Calculated properties

## hexagonal ReB2 (P63/mmc)
PBE results
E<sub>form</sub>: -0.4 eV atom⁻¹

## beta-GaSe (P63/mmc), sheet, 1 layer
LDA results
cleavage energy E<sub>cl</sub>: 0.1 J/m^2

## tetragonal SiS<sub>2</sub> (I-42d), Va<sub>S</sub><sup>×</sup> center, 24-atom host supercell
PBEsol results
calculated widest band gap in the vicinity of the Fermi level: 2.667 eV
calculated E<sub>LUMO</sub> − E<sub>HOMO</sub>: 2.667 eV

## Mo<sub>3</sub>NaSe<sub>3</sub> (P6<sub>3</sub>/m), (0001)-oriented surface, 9.0 Å thick
PBE results
electron affinity: 4.4 eV

## Mo<sub>2</sub>HfSi<sub>6</sub> (C222), (001)-oriented surface, 19.5 Å thick
optB88-vdW results
near-Fermi-level density of states (DOS, window half-width ≈ 0.2 eV): 0.358 states/eV per atom

## Ti, (0001) film, about 12 Å thick, with In for the outermost Ti
PBEsol results
average nearest-neighbor distance ⟨d<sub>NN</sub>⟩: 2.836 angstrom
out-of-plane distance between the outermost atoms: 9.566 angstrom
minimum distance d<sub>min</sub> from a substitution site to any atom in the rest of the slab: 3.048 angstrom

## ZrAl3 (Fmmm)
r2SCAN results
near-Fermi-level density of states (DOS, window half-width ≈ 0.4 eV): 0.264 states/eV per atom

## Rb<sub>3</sub>Cs<sub>3</sub>Cl<sub>3</sub>IBr<sub>2</sub> (Cmm2)
PBE results
electron effective mass: 0.33 m_e

## PaSb<sub>2</sub>, (100) slab, film thickness ~9 Å
HSEsol results
remark: doubtful: this k-mesh is coarse for a metal
electron affinity: 4.2 eV

## Mn<sub>2</sub>LaSi<sub>2</sub> (I4/mmm), (101)-oriented surface, 3.7 Å thick
LDA results
near-Fermi-level density of states (DOS, window half-width ≈ 0.2 eV): 1.016 states/eV per atom
near-E<sub>F</sub> spin polarization: -14.34 %
largest on-site spin moment: 3.290 μB

## Sn<sub>2</sub>Ge<sub>2</sub>Se<sub>3</sub>Te (Pm)
rSCAN results
remark: doubtful: it includes the strain energy of another functional's geometry
E<sub>form</sub>: -0.2 eV atom⁻¹

## BeGeAs<sub>2</sub> (R3m), (11-20)-oriented surface, 3.8 Å thick
revPBE results
ionization potential (IP): 5.1 eV

## trirutile-type Ta<sub>2</sub>MgO<sub>6</sub>, (001)-oriented surface, 18.4 Å thick
PBEsol results
average nearest-neighbor distance ⟨d<sub>NN</sub>⟩: 1.940 angstrom
separation of the film's two opposite outermost atomic planes: 17.67 angstrom
min. internuclear distance: 1.850 angstrom

## In<sub>4</sub>AsP<sub>2</sub>Sb (I-42m)
PBEsol results
remark: doubtful
stiffness matrix element C44: 34.63 GPa
Poisson's ratio (Hill): 0.302
estimated Vickers hardness (empirical correlation): 3.891 GPa
speed of sound (longitudinal, polycrystalline): 4.148 km s⁻¹
S-wave velocity of the polycrystalline material: 2.210 km s⁻¹
Θ<sub>D</sub> (elastic): 241.4 K

## Al<sub>4</sub>TeSe<sub>2</sub>S (P3m1), Zn<sub>Al</sub> center (site 4 of 4), (0001) biaxial strain ε<sub>∥</sub> = +0.75% (ordered-cell indexing), 1 of 16 sublattice sites
PBE+D3(BJ) results
substitutional energy: 0.8 eV

## alpha-PbO2-type GeO2 (Pbcn), (100) surface, 6.5 Å film
MACE-MPA-0+D3(BJ) (machine-learned potential) results
surface energy: 1.9 J/m^2